First-principles data

LAK on r²SCAN geometries gives a Zn atom (bonded to 4 O; 3.80 Å from the defect) at interstitial H (charge -1; as H on metal; nearest metals In at 1.7 Å, Zn at 3.2 Å, Ga at 3.4 Å, Ga at 3.7 Å and Zn at 3.8 Å) in low-density amorphous InGaZnO4 (4.75 g/cm³) (remark: such values missed their lab check; a learned potential made the glass; usually not the lowest form at this charge; the sign means little, as η is near 1) a ⁶⁷Zn C_Q of -18.0 MHz.